compound  symmetry  theory  result
Cr3CoLi4O8  P2/m, No. 10  r2SCAN+U shifted to the HSE06 gap  optical absorption edge at 1 μm⁻¹ (direct transitions only) 4.04 eV; calculated absorption edge offset above Eg 0.12 eV; optical absorption edge at 10 μm⁻¹ (direct transitions only) 4.28 eV; α_direct at λ = 589 nm 0.00 per μm; ideal solar cell efficiency for a 0.5 μm thick absorber with direct absorption only 0.0 %
KBr7  Cmcm, No. 63  r2SCAN+rVV10  distance to the convex hull 57 meV atom⁻¹; energy of cohesion 1.87 eV/atom; ρ_calc 3.60 g cm⁻³
Au2CuLa  C2/c, No. 15  r2SCAN  dNN(Cu–Au) 2.59 Å; dNN(La–Au) 3.12 Å
MgCa3Br2Cl6  C2/m, No. 12  r2SCAN+rVV10  magnitude of e²qQ/h at the Br site 68.2 MHz; highest Br NQR frequency 38.6 MHz